Task: estimate the r2SCAN result for Ni2Au (P-3m1) (on the lattice of Rh2Au).
Answer: density of states within about 0.2 eV of the Fermi level 1.000 states/eV per atom, mean Fermi velocity 3.366 10⁵ m/s, spin polarisation near the Fermi level -70.32 %, shear modulus (Hill average) 27.40 GPa, Young's modulus (Hill average) 73.24 GPa and elastic constant C11 161.6 GPa

Task: estimate the r2SCAN result for Sc2InS (R-3m) (-1.5% uniaxial strain along [1-100]).
Answer: density of states within about 0.2 eV of the Fermi level 0.487 states/eV per atom, mean Fermi velocity 4.122 10⁵ m/s, energy relative to the unstrained cell 1.384 meV/atom and uniaxial stress, positive in tension -1.502 GPa

Q: What does LDA give for RhCu7 (P-6m2, #187)?
A: The density of states within about 0.2 eV of the Fermi level is 0.409 states/eV per atom.

Q: What does PBEsol give for Fe4CoGa5 (P4/mmm, #123)?
A: The density of states within about 0.2 eV of the Fermi level is 0.972 states/eV per atom, the spin polarisation near the Fermi level is -67.53 % and the largest spin moment on one atom is 0.741 μB.

Task: estimate the HSE12s+SOC result for Lu2ZnGe2 (Immm, #71) (in the unit cell of Lu2ZnSi2).
Answer: density of states within about 0.2 eV of the Fermi level 0.484 states/eV per atom

Q: What does MS1 give for Sc4AsTe4 (C2/m, #12)?
A: The density of states within about 0.2 eV of the Fermi level is 0.315 states/eV per atom.

Q: What does MS-PBEl give for PdPt4 (C2/m, #12) (under uniaxial strain of +1% in the [010] direction)?
A: The density of states within about 0.2 eV of the Fermi level is 1.814 states/eV per atom.

Task: estimate the SCAN+rVV10 result for Sr3Zn4Si2 (C2/m) (+2.25% biaxial strain in the (001) plane).
Answer: density of states within about 0.2 eV of the Fermi level 0.434 states/eV per atom

Q: What does PBEsol give for In5Sn3 (P4/mmm) (remark: doubtful)?
A: The density of states within about 0.2 eV of the Fermi level is 0.427 states/eV per atom.

Q: What does rVV10 give for RuNi3Al4 (P4/mmm, #123)?
A: The density of states within about 0.2 eV of the Fermi level is 0.374 states/eV per atom.

Q: What does PBEsol give for Hg4ZnTe5 (R-3m)?
A: The density of states within about 0.2 eV of the Fermi level is 0.539 states/eV per atom.

Task: estimate the r2SCAN result for LaAu2BiS4 (P2/m, #10).
Answer: density of states within about 0.2 eV of the Fermi level 0.051 states/eV per atom